## Ir(211) with adsorbed CCCC
rev-vdW-DF2 results
net QTAIM charge on the adsorbate: -1.06 e
adsorbate-induced work function change, one adsorbate per 1.09 nm²: 0.03 eV
highest adsorbate normal-mode frequency (harmonic approximation): 1078 cm^-1

## atomic oxygen adsorbed on molybdenum (110) with (CH3)3CN preadsorbed at 2.9 per nm², 1.75 nm² cell
rev-vdW-DF2 results
net QTAIM charge on the adsorbate: -1.10 e
adsorption-induced work function change: 0.03 eV
highest adsorbate normal-mode frequency (harmonic approximation): 488 cm^-1